Task: estimate the hybrid DFT (HSE06) result for the (11-1) surface of GeSi2S6 (C2/c) (ending in S over S and SiS, from the bulk band edges).
Answer: electron affinity 3.96 eV

Task: estimate the hybrid DFT (HSE06) result for the (100) surface of Mg$_6$O$_8$Si (Fm-3m) (outermost layer Mg$_2$SiO$_4$, subsurface O, from the bulk band edges).
Answer: electron affinity 0.14 eV

Q: What does hybrid DFT (HSE06) give for the (102) surface of ordered Mg$_{0.25}$Hg$_{0.5}$Cd$_{0.25}$Te (I-42m) (outermost layer MgHg$_2$CdTe$_4$, subsurface MgHg$_2$CdTe$_4$, from the bulk band edges)?
A: The electron affinity is 4.53 eV.

Q: What does hybrid DFT (HSE06) give for the (10-10) surface of Ge$_3$Se$_2$Te (P3m1) (outermost layer a half layer of GeTe, subsurface GeSe, from the bulk band edges)?
A: The electron affinity is 4.03 eV.

Q: What does DFT (r2SCAN) give for the (10-11) surface of HKNO$_2$P (R-3) (outermost layer O, subsurface KO, from the bulk band edges)?
A: The electron affinity is 0.75 eV.

Task: estimate the hybrid DFT (HSE06) result for the (10-10) surface of BaSr2Y6O12 (P-6) (ending in 2 O over BaY2, from the bulk band edges).
Answer: electron affinity 2.50 eV

Q: What does r2SCAN+U give for the (001) surface of MgO$_6$VY$_2$ (P2$_1$/c) (outermost layer Y$_2$O$_2$, subsurface 2 O, from the bulk band edges)?
A: The electron affinity is 2.07 eV.

Q: What does hybrid DFT (HSE06) give for the (10-11) surface of Ca4RuO6 (R-3c) (ending in Ca over O, from the bulk band edges)?
A: The electron affinity is 2.03 eV.

Q: What does hybrid DFT (HSE06) give for the (011) surface of lutetium disilicate (P2$_1$/c) (outermost layer O, subsurface Lu, O and O, from the bulk band edges)?
A: The electron affinity is 0.84 eV.

Task: estimate the DFT (r2SCAN) result for the (100) surface of beryllium ammonium phosphate (Pna2$_1$) (outermost layer a half layer of H, subsurface a half layer of N$_2$H$_4$O$_2$, a half layer of H and Be, from the bulk band edges).
Answer: electron affinity 0.06 eV

Q: What does hybrid DFT (HSE06) give for the (001) surface of Ca$_2$FeN$_2$ (C2/m) (outermost layer Ca, subsurface N, from the bulk band edges)?
A: The electron affinity is 1.50 eV.

Q: What does hybrid DFT (HSE06) give for the (10-1) surface of InNbO$_6$Sr$_2$ (P2$_1$/c) (outermost layer O, subsurface O and O, from the bulk band edges)?
A: The electron affinity is 2.08 eV.

Task: estimate the hybrid DFT (HSE06) result for the (100) surface of rhenium oxide tetrafluoride (C2/c) (outermost layer a half layer of F, subsurface F, 2 F, Re, OF, Re and OF, from the bulk band edges).
Answer: electron affinity 5.54 eV

Task: estimate the hybrid DFT (HSE06) result for the (210) surface of NaH (Fm-3m) (ending in half a plane of NaH over NaH, from the bulk band edges).
Answer: electron affinity 0.19 eV

Q: What does hybrid DFT (HSE06) give for the (001) surface of Hf$_2$N$_2$S (Immm) (outermost layer a half layer of S, subsurface Hf, from the bulk band edges)?
A: The electron affinity is 3.79 eV.

Q: What does r2SCAN+U give for the (001) surface of O$_7$WY$_3$ (C222$_1$) (outermost layer Y$_2$O$_3$, subsurface 2 O, from the bulk band edges)?
A: The electron affinity is 1.66 eV.

Task: estimate the r2SCAN+U result for the (111) surface of bismuth nickel manganese oxide (C2/c) (outermost layer O (out of Bi$_2$O$_2$), subsurface Bi$_2$O (out of Bi$_2$O$_2$) and O, from the bulk band edges).
Answer: electron affinity 3.81 eV

Task: estimate the r2SCAN+U result for the (100) surface of Fe$_3$O$_8$VZn$_2$ (C2/m) (outermost layer Zn, subsurface Fe$_2$O$_4$, from the bulk band edges).
Answer: electron affinity 3.36 eV

Task: estimate the hybrid DFT (HSE06) result for the (001) surface of AgF$_4$Na (I4/mcm) (outermost layer a half layer of Ag, subsurface 2 F, from the bulk band edges).
Answer: electron affinity 6.90 eV

Q: What does r2SCAN+rVV10 give for the (100) surface of AsGeSe (C2/m) (outermost layer Se, subsurface As, from the bulk band edges)?
A: The electron affinity is 4.33 eV.

Q: What does r2SCAN+rVV10 give for the (100) surface of CdNaSb (Pnma) (outermost layer Na, subsurface Cd, from the bulk band edges)?
A: The electron affinity is 2.53 eV.

Q: What does r2SCAN+U give for the (110) surface of As$_2$BaO$_8$V (P2$_1$/c) (outermost layer Ba, subsurface O, from the bulk band edges)?
A: The electron affinity is 3.26 eV.

Task: estimate the hybrid DFT (HSE06) result for the (010) surface of Hf$_3$O$_{12}$SnSr$_4$ (P-1) (outermost layer 2 O, subsurface SrO, from the bulk band edges).
Answer: electron affinity 1.39 eV

Q: What does DFT (r2SCAN) give for the (10-10) surface of B$_2$BaF$_2$O$_6$Zn$_3$ (P-3) (outermost layer a half layer of BaZn, subsurface O, from the bulk band edges)?
A: The electron affinity is 2.08 eV.

Task: estimate the hybrid DFT (HSE06) result for the (101) surface of CaF$_8$LiU (I-4) (outermost layer Li, subsurface F, from the bulk band edges).
Answer: electron affinity 3.92 eV

Task: estimate the hybrid DFT (HSE06) result for the (101) surface of tetragonal AISe (outermost layer Se, subsurface In, Se and In, from the bulk band edges).
Answer: electron affinity 5.07 eV

Task: estimate the DFT (r2SCAN) result for the (001) surface of Ag3SbF12 (P-1) (ending in F over 2 F, from the bulk band edges).
Answer: electron affinity 8.25 eV

Task: estimate the DFT (r2SCAN) result for the (100) surface of Ag$_3$N$_5$O$_6$ (Cmc2$_1$) (outermost layer O, subsurface Ag, from the bulk band edges).
Answer: electron affinity 3.85 eV

Task: estimate the r2SCAN+rVV10 result for the (101) surface of Al$_2$AuCuTe$_4$ (I-4) (outermost layer Te, subsurface Al, from the bulk band edges).
Answer: electron affinity 3.94 eV

Q: What does hybrid DFT (HSE06) give for the (110) surface of AlGaTe$_4$Zn (I-4) (outermost layer a half layer of GaTe$_2$, subsurface Te, from the bulk band edges)?
A: The electron affinity is 4.13 eV.

Task: estimate the r2SCAN+rVV10 result for the (20-1) surface of CuC$_4$N$_2$H$_4$Cl$_2$ (C2/m) (outermost layer 2 H, subsurface 2 C, from the bulk band edges).
Answer: electron affinity 4.74 eV

Q: What does hybrid DFT (HSE06) give for the (31-1) surface of thorium titanate (C2/c) (outermost layer 2 O, subsurface O, from the bulk band edges)?
A: The electron affinity is 2.94 eV.